[DFT-PBEsol] single Bi atom adsorbed at an A-type, square-microfaceted step of Pt(111): ΔE(terrace → step foot) = -0.791 eV